Computed values

Formula & Symmetry & Case & Theory & Remark & Result \\
\hline
ZnGeAsP & I212121 & (110) surface & band alignment (HSE06, as a correction to r2SCAN+rVV10) & about 0.4 eV more on a face of like energy & barrier for electrons from CdTe by HSE06 at the most stable face 0.40 eV \\
MgCdZn$_2$S$_4$ & I$\bar{4}$2m & - & DD-RSH-CAM with spin-orbit coupling & - & calculated band gap 3.92 eV \\
beta-Sr$_2$SiO$_4$ & - & - & HSE06 & - & least vertical distance from the electrons' band to the next, near its edge, in HSE06, up to 5 eV 1.06 eV \\
Ta$_2$CoB$_2$ & P4/mbm & - & r2SCAN, harmonic & - & lowest optical phonon at Γ (negative if imaginary) by r2SCAN 125 cm⁻¹; highest phonon at Γ without the LO shift by r2SCAN 758 cm⁻¹; lowest phonon among the waves that double the cell (negative if imaginary) by r2SCAN 90 cm⁻¹; most imaginary phonon (negative, or 0 if there is none) by r2SCAN 0 cm⁻¹; top of the phonon spectrum by r2SCAN 758 cm⁻¹; mean phonon frequency by r2SCAN 339 cm⁻¹ \\
Sc3Hf2N4 & C2/m & - & r2SCAN & - & density 7.89 g/cm³; energy above competing phases 74 meV/atom; cohesive energy 6.77 eV/atom; states at Fermi level 0.31 per eV per atom \\
VCoSi & Pnma & - & r2SCAN & - & energy of formation -0.55 eV/atom \\
Y2Sc2O & P4/mmm & - & r2SCAN & - & elongation of the equilibrium shape 1.06; flatness of the equilibrium shape 1; share of the equilibrium shape on its main form of face 30 %; mean surface energy of the equilibrium shape 1.18 J/m²; formation energy of a 5 nm particle -1.007 eV per atom; sphericity of the equilibrium shape 0.95 \\
Hf$_{36}$Cl & P$\bar{3}$m1 & NSP calculation & r2SCAN & - & energy of formation -0.03 eV/atom \\